crystal; space group; theory; ΔE_f [eV per atom]
Ag3As6C6Co; P-31m; DFT (PBEsol); 1.43
As2In5P2Sb; Imm2; DFT (r2SCAN); -0.33
CaMg2S3; P-3m1; MACE-MPA-0+D3(BJ) (machine-learned potential); -1.83
ScLaAgCu; F-43m; DFT (PBEsol); -0.12